According to rev-vdW-DF2//r2SCAN+rVV10, the reaction GaCl3 → GaCl2* + Cl* at a full inhibitor layer of butanethiol (bound by BuSH → C4H9S* + ½ H2; 5.6 per nm²) on clean TiN(100) (1.78 nm² supercell) (remark: not checked against measurements; other bonds change too; the inhibitors move aside, over an unknown barrier; the reference layer relaxed to a lower form) has a final-state energy with products adsorbed, relative to reactants at infinite separation of 0.78 eV. According to r2SCAN+rVV10, the reaction Hf(NEtMe)4 → Hf(NEtMe)3* + NEtMe* (Hf(NEtMe)4 = tetrakis(ethylmethylamido)hafnium) on clean TiC(100) (1.21 nm² supercell) (remark: crowded by its periodic images) has a partial charge of the reacting Ti atom at the transition state from Bader analysis of 1.84 e, a partial charge of the reacting Hf atom at the transition state from Bader analysis of 2.29 e and a partial charge of the reacting N atom at the transition state from Bader analysis of -1.16 e.